Calculations on Cs2Cu2Cd2Se3S (Cm, no. 8) ([100] axis strained uniaxially by +1.5%) with hybrid DFT (HSE06) yield a calculated min. direct gap of 3.164 eV, a hole effective mass (harmonic mean over directions) of 1.087 mₑ, an E_strained − E_unstrained of 0.467 meV/atom and a σ (uniaxial, tension positive) of 0.324 GPa.

Calculations on InGa3Al2N6 (C222, no. 21) with DFT (PBEsol) yield a cell volume per atom of 12 Å3/atom.

Calculations on HFeOSe (Pm, no. 6) with DFT (PBEsol) yield a net magnetization of 0.0 μ_B/atom.

With PBEsol+SOC, we obtain for CrFeIr2 (Pmmm, no. 47) (remark: doubtful) an average DOS within approximately ±0.2 eV of the Fermi level of 1.038 states/eV per atom, a largest local magnetic moment (spin contribution) of 2.264 μ_B and a maximum absolute site-resolved orbital moment m_orb of 0.107 μ_B.

With DFT (PBEsol), we obtain for BaCoNi3O8 (R-3m, no. 166) a bulk modulus B0 of 97 GPa.

With hybrid DFT (HSE06), we obtain for KAcCl4 (Fd-3m, no. 227) a cell volume per atom of 32 Å3/atom.

With DFT (r2SCAN), we obtain for Ag2ZnSiSSe3 (Cc, no. 9) a hole effective mass (harmonic mean over directions) of 0.547 mₑ and a total energy with respect to the Cm configuration with 67% unlike-atom pairs of -7.933 meV/atom.

With DFT (PBEsol), we obtain for Mn3FeCo12 (Im-3m, no. 229) (using the Mn3FeIr12 cell parameters) a net magnetization of 2.1 μ_B/atom.

Calculations on MgNiPI (Pmm2, no. 25) with DFT (LDA) (remark: doubtful: it includes the strain energy of another functional's geometry) yield an E_f of -0.3 eV/atom.

Calculations on VRe2 (Fd-3m) with DFT (PBEsol) yield an elastic modulus C44 of 127.8 GPa, a largest local magnetic moment (spin contribution) of 0.943 μ_B, a Voigt-Reuss-Hill Poisson ratio ν_VRH of 0.350, a longitudinal wave speed cL in a polycrystal of 5.120 km s⁻¹, an aggregate shear-wave velocity VS of 2.459 km s⁻¹ and a θD from elastic constants of 331.4 K.

With DFT (PBEsol), we obtain for ordered Hg0.2Mg0.8Te (R3m, no. 160) a me* of 0.09 mₑ.

Calculations on GdCuOSe (P4/nmm) with DFT (PBEsol) yield a net magnetization of 1.8 μ_B/atom.